Simulation summary

Formula; Space group; Functional; Result
CsGaSbH; P3m1; SevenNet-l3i5+D3(BJ) (machine-learned potential); "polycrystalline shear modulus in the Voigt-Reuss-Hill approximation 11.23 GPa; isotropic Young's modulus in the Voigt–Reuss–Hill (VRH) scheme 29.58 GPa; stiffness matrix element C11 44.44 GPa; stiffness matrix element C12 17.41 GPa; stiffness matrix element C13 19.57 GPa; stiffness matrix element C33 40.95 GPa"
ordered CuHgInTe1.5S1.5; P1; MACE-MPA-0 (machine-learned potential); "polycrystalline shear modulus in the Voigt-Reuss-Hill approximation 14.85 GPa; isotropic Young's modulus in the Voigt–Reuss–Hill (VRH) scheme 39.75 GPa; maximum zone-centre phonon frequency ω_max of the modelled cell 270.8 cm⁻¹; alloy formation enthalpy from the Cm parent compounds CuHgInTe3 and CuHgInS3 22.71 meV per atom; ν_H 0.339; longitudinal wave speed c_L in a polycrystal 3.173 km s⁻¹"
CaLaPd2Sb2; P-3m1; PET-OMat-S (machine-learned potential); "polycrystalline shear modulus in the Voigt-Reuss-Hill approximation 23.76 GPa; isotropic Young's modulus in the Voigt–Reuss–Hill (VRH) scheme 63.32 GPa; stiffness matrix element C11 136.2 GPa; stiffness matrix element C12 91.01 GPa; stiffness matrix element C13 37.45 GPa; stiffness matrix element C33 56.08 GPa"
Pd4Ge; Cmmm; PET-OMat-S (machine-learned potential); "polycrystalline shear modulus in the Voigt-Reuss-Hill approximation 43.18 GPa; isotropic Young's modulus in the Voigt–Reuss–Hill (VRH) scheme 117.8 GPa; ν_H 0.364; longitudinal wave speed c_L in a polycrystal 4.450 km s⁻¹; shear sound speed (polycrystalline) 2.061 km s⁻¹; Debye temperature (elastic) 272.7 K"
Sc4Al3InO12; P-1; SevenNet-0+D3(BJ) (machine-learned potential); "polycrystalline shear modulus in the Voigt-Reuss-Hill approximation 92.23 GPa; isotropic Young's modulus in the Voigt–Reuss–Hill (VRH) scheme 238.5 GPa; maximum zone-centre phonon frequency ω_max of the modelled cell 718.0 cm⁻¹; ν_H 0.293; longitudinal wave speed c_L in a polycrystal 8.193 km s⁻¹; shear sound speed (polycrystalline) 4.433 km s⁻¹"
Ba2AgMg; Amm2; SevenNet-l3i5 (machine-learned potential); "polycrystalline shear modulus in the Voigt-Reuss-Hill approximation 7.93 GPa; isotropic Young's modulus in the Voigt–Reuss–Hill (VRH) scheme 17.66 GPa; ν_H 0.113; longitudinal wave speed c_L in a polycrystal 2.152 km s⁻¹; shear sound speed (polycrystalline) 1.421 km s⁻¹; Debye temperature (elastic) 132.2 K"
CsAuZnSe2; Cmme; MACE-MPA-0 (machine-learned potential); "polycrystalline shear modulus in the Voigt-Reuss-Hill approximation 7.89 GPa; isotropic Young's modulus in the Voigt–Reuss–Hill (VRH) scheme 20.47 GPa; ν_H 0.297; longitudinal wave speed c_L in a polycrystal 2.160 km s⁻¹; shear sound speed (polycrystalline) 1.161 km s⁻¹; Debye temperature (elastic) 122.4 K"
Al3Pb; Pm-3m; EAM (force field); "polycrystalline shear modulus in the Voigt-Reuss-Hill approximation 7.30 GPa; isotropic Young's modulus in the Voigt–Reuss–Hill (VRH) scheme 20.97 GPa; maximum zone-centre phonon frequency ω_max of the modelled cell 182.5 cm⁻¹; ν_H 0.437; longitudinal wave speed c_L in a polycrystal 3.428 km s⁻¹; shear sound speed (polycrystalline) 1.146 km s⁻¹"
CaCo2SiSb; I4mm; MACE-MPA-0 (machine-learned potential); "polycrystalline shear modulus in the Voigt-Reuss-Hill approximation 46.24 GPa; isotropic Young's modulus in the Voigt–Reuss–Hill (VRH) scheme 116.5 GPa; stiffness matrix element C11 147.3 GPa; stiffness matrix element C12 46.73 GPa; stiffness matrix element C13 57.55 GPa; stiffness matrix element C33 113.5 GPa"
chalcopyrite ZnGeSb2; -; LDA; "polycrystalline shear modulus in the Voigt-Reuss-Hill approximation 30.98 GPa; isotropic Young's modulus in the Voigt–Reuss–Hill (VRH) scheme 78.34 GPa; stiffness matrix element C11 84.63 GPa; stiffness matrix element C12 41.39 GPa; stiffness matrix element C13 40.72 GPa; stiffness matrix element C33 83.72 GPa"
ordered ScSi0.5Ge0.5S3; R3; rVV10; "polycrystalline shear modulus in the Voigt-Reuss-Hill approximation 20.73 GPa; isotropic Young's modulus in the Voigt–Reuss–Hill (VRH) scheme 52.34 GPa; stiffness matrix element C11 114.5 GPa; stiffness matrix element C12 29.08 GPa; stiffness matrix element C13 12.81 GPa"
NbRhAl2; P4/mmm; MACE-MPA-0 (machine-learned potential); "polycrystalline shear modulus in the Voigt-Reuss-Hill approximation 84.47 GPa; isotropic Young's modulus in the Voigt–Reuss–Hill (VRH) scheme 218.7 GPa; stiffness matrix element C11 261.7 GPa; stiffness matrix element C12 106.7 GPa; stiffness matrix element C13 146.3 GPa; stiffness matrix element C33 282.9 GPa"
ordered In0.4Ga0.2Al0.4N; I-4m2; SevenNet-l3i5 (machine-learned potential); "polycrystalline shear modulus in the Voigt-Reuss-Hill approximation 75.32 GPa; isotropic Young's modulus in the Voigt–Reuss–Hill (VRH) scheme 194.7 GPa; stiffness matrix element C11 289.7 GPa; stiffness matrix element C12 54.08 GPa; stiffness matrix element C13 128.6 GPa; stiffness matrix element C33 205.8 GPa"
Y2AuCu; Amm2; PET-MAD-S 1.6 (machine-learned potential); "polycrystalline shear modulus in the Voigt-Reuss-Hill approximation 24.60 GPa; isotropic Young's modulus in the Voigt–Reuss–Hill (VRH) scheme 66.41 GPa; ν_H 0.349; longitudinal wave speed c_L in a polycrystal 3.653 km s⁻¹; shear sound speed (polycrystalline) 1.757 km s⁻¹; Debye temperature (elastic) 207.3 K"
Zr3Co2In3; P-62m; MACE-MPA-0 (machine-learned potential); "polycrystalline shear modulus in the Voigt-Reuss-Hill approximation 50.76 GPa; isotropic Young's modulus in the Voigt–Reuss–Hill (VRH) scheme 132.0 GPa; stiffness matrix element C11 180.6 GPa; stiffness matrix element C12 87.20 GPa; stiffness matrix element C13 78.03 GPa; stiffness matrix element C33 151.1 GPa"
V2RhC; P6_3/mmc; MACE-MPA-0 (machine-learned potential); "polycrystalline shear modulus in the Voigt-Reuss-Hill approximation 79.98 GPa; isotropic Young's modulus in the Voigt–Reuss–Hill (VRH) scheme 211.6 GPa; stiffness matrix element C11 324.3 GPa; stiffness matrix element C12 137.6 GPa; stiffness matrix element C13 131.7 GPa; stiffness matrix element C33 342.3 GPa"
Ti2Si3C5; P3m1; PET-MAD-S 1.6 (machine-learned potential); "polycrystalline shear modulus in the Voigt-Reuss-Hill approximation 113.4 GPa; isotropic Young's modulus in the Voigt–Reuss–Hill (VRH) scheme 282.9 GPa; stiffness matrix element C11 373.6 GPa; stiffness matrix element C12 94.73 GPa; stiffness matrix element C13 85.30 GPa; stiffness matrix element C33 403.7 GPa"
ScAu5; P4/mmm; PET-OMAD-S (machine-learned potential); "polycrystalline shear modulus in the Voigt-Reuss-Hill approximation 31.16 GPa; isotropic Young's modulus in the Voigt–Reuss–Hill (VRH) scheme 87.09 GPa; stiffness matrix element C11 148.0 GPa; stiffness matrix element C12 135.6 GPa; stiffness matrix element C13 125.6 GPa; stiffness matrix element C33 224.5 GPa"
Cs2Rb2Au2HCl; P2/m; PET-OMat-S (machine-learned potential); "polycrystalline shear modulus in the Voigt-Reuss-Hill approximation 5.30 GPa; isotropic Young's modulus in the Voigt–Reuss–Hill (VRH) scheme 13.46 GPa; maximum zone-centre phonon frequency ω_max of the modelled cell 470.1 cm⁻¹; alloy formation enthalpy from the P2/m parent compounds Cs4Au2HCl and Rb4Au2HCl 3.067 meV per atom; ν_H 0.270; longitudinal wave speed c_L in a polycrystal 1.982 km s⁻¹"
NbNi2Ag; P4/mmm; MACE-MPA-0 (machine-learned potential); "polycrystalline shear modulus in the Voigt-Reuss-Hill approximation 47.92 GPa; isotropic Young's modulus in the Voigt–Reuss–Hill (VRH) scheme 128.3 GPa; stiffness matrix element C11 186.8 GPa; stiffness matrix element C12 92.21 GPa; stiffness matrix element C13 114.9 GPa; stiffness matrix element C33 178.3 GPa"
Ga2Al2P3Sb; P3m1; PET-OMAD-S (machine-learned potential); "polycrystalline shear modulus in the Voigt-Reuss-Hill approximation 36.01 GPa; isotropic Young's modulus in the Voigt–Reuss–Hill (VRH) scheme 92.22 GPa; stiffness matrix element C11 115.5 GPa; stiffness matrix element C12 52.38 GPa; stiffness matrix element C13 37.46 GPa; stiffness matrix element C33 145.0 GPa"
Ge7SSe5Te; R3m; PET-OMat-S (machine-learned potential); "polycrystalline shear modulus in the Voigt-Reuss-Hill approximation 20.04 GPa; isotropic Young's modulus in the Voigt–Reuss–Hill (VRH) scheme 50.36 GPa; stiffness matrix element C11 78.73 GPa; stiffness matrix element C12 22.93 GPa; stiffness matrix element C13 25.40 GPa; stiffness matrix element C33 33.11 GPa"
BaGaAs; P3m1; LDA; "polycrystalline shear modulus in the Voigt-Reuss-Hill approximation 24.85 GPa; isotropic Young's modulus in the Voigt–Reuss–Hill (VRH) scheme 63.41 GPa; stiffness matrix element C11 81.93 GPa; stiffness matrix element C12 26.43 GPa; stiffness matrix element C13 37.19 GPa; stiffness matrix element C33 60.67 GPa"
K4NiP2S8; P-1; MACE-MPA-0+D3(BJ) (machine-learned potential); "polycrystalline shear modulus in the Voigt-Reuss-Hill approximation 7.90 GPa; isotropic Young's modulus in the Voigt–Reuss–Hill (VRH) scheme 20.93 GPa; ν_H 0.325; longitudinal wave speed c_L in a polycrystal 3.559 km s⁻¹; shear sound speed (polycrystalline) 1.814 km s⁻¹; Debye temperature (elastic) 208.1 K"